| crystal | symmetry | case | functional | result |
|---|---|---|---|---|
| NbRu2TiO8 | Cmmm | - | PET-OMat-S (machine-learned potential) | volume per atom 11 Å³ per atom |
| WNbO4 | P-6m2 | - | vdW-DF2 | electronic DOS in a window of about ±0.2 eV centered on the Fermi energy 0.428 states/eV per atom |
| Ni3Co3Ru2 | P-4m2 | - | SevenNet-l3i5 (machine-learned potential) | volume per atom 11 Å³ per atom |
| Nb2O5 | Pmmn | +1.5% biaxial strain in the (010) plane | r2SCAN meta-GGA | directional harmonic mean hole mass ⟨1/m_h*⟩⁻¹ 2.123 m0; E(ε) − E(0) 4.049 meV atom⁻¹; average in-plane stress (tensile positive) 3.279 GPa |